Computed values

We ran r2SCAN on a La-on-Si substitution in beta-SiC (remark: this charge state isn't settled) and found that its minimum La–C interatomic distance in charge state +2 is 2.20 Å and its magnitude of the La displacement from its lattice site for defect charge +2 is 0.38 Å.